Simulation summary

1. ordered AlAs₀.₅Sb₀.₅ [R3m, #160], +1% uniaxial strain along [11-20]: PBE0 calculated energy band gap 1.68 eV